Computed values

LAK on r2SCAN geometries gives Ge (Fd-3m) with Ti on 0.781% of the Ge sites (3.4×10²⁰ cm⁻³) (periodic array of neutral dopants, at the undoped r2SCAN lattice, no spin-orbit coupling, conduction band edge taken at L) (remark: not checked against measurements) a position of the Γ conduction-band minimum relative to Ec before doping of 0.032 eV, a Δ(EΓ − Ec) of the Γ conduction valley on doping of 0.003 eV, an energy of the conduction-band valley 0.81 of the way from the zone centre to X in the undoped crystal, measured from the conduction-band edge of 0.300 eV and a change in E_valley − Ec on doping for the conduction valley at k = 0.81 ΓX of 0.094 eV.
TASK on r2SCAN geometries predicts that heavily magnesium-doped GaAlAs2 (P-4m2) with 12.5% aluminum-site substitution (1.4×10²¹ cm⁻³) (non-SOC calculation, ordered alloy host at its undoped r2SCAN lattice constants, periodic neutral impurity array) (remark: not checked against measurements) has a position of the Γ conduction-band minimum relative to Ec before doping of 0.159 eV, a Δ(EΓ − Ec) of the Γ conduction valley on doping of -0.026 eV, a conduction valley energy at k = 0.94·M (from Γ) relative to the CBM in the undoped host of 0.352 eV and a change on doping of the conduction-band valley energy at 0.94 from Γ to M relative to EC of 0.015 eV.
LAK on r2SCAN geometries predicts that Si-doped GaAlAs2 (P-4m2, 6.25% of Al sites substituted, 6.8×10²⁰ cm⁻³) (non-SOC calculation, ordered alloy host at its undoped r2SCAN lattice constants, periodic neutral impurity array) (remark: not checked against measurements) has a position of the Γ conduction-band minimum relative to Ec before doping of 0.143 eV, a Δ(EΓ − Ec) of the Γ conduction valley on doping of -0.020 eV, a conduction valley energy at k = 0.94·M (from Γ) relative to the CBM in the undoped host of 0.248 eV and a change on doping of the conduction-band valley energy at 0.94 from Γ to M relative to EC of 0.007 eV.